Computed values

At the DFT-r2SCAN level, a Zn atom (neighbours O at 2.00, 2.02 and 2.03 Å; H at 1.64 Å; nearest metal Zn at 3.08 Å; 1.64 Å from the defect) at interstitial H (charge -1; as H on metal; nearest metals Zn at 1.6 Å, Zn at 1.8 Å, In at 2.9 Å, Zn at 3.0 Å and In at 3.3 Å) in amorphous oxide with a metal composition of In:Ga:Zn = 1:1:4 (remark: such values missed their lab check; a learned potential made the glass; usually not the lowest form at this charge) shows a quadrupole coupling C_Q of ⁶⁷Zn of 9.2 MHz and a field-gradient asymmetry η of 0.75.
At the optB88-vdW//r2SCAN+rVV10 level, the reaction Ru(EtCp)2 → C14H17Ru* + H* (by C-H scission; Ru(EtCp)2 = bis(ethylcyclopentadienyl)ruthenium) at a full inhibitor layer of butanethiol (bound by BuSH → C4H9S* + ½ H2; 5.9 per nm²), less one molecule per cell, on bare Mo(110) (1.54 nm² cell) (remark: not checked against measurements; an unconfirmed saddle; the inhibitors move aside, over an unknown barrier) shows a transition-state energy (relative to the separated reactants) of 0.94 eV, an activation barrier (from the adsorbed state) of 1.81 eV and a shift of the transition-state energy by the inhibitor (inhibited less uninhibited surface, each at its best site) of 3.42 eV.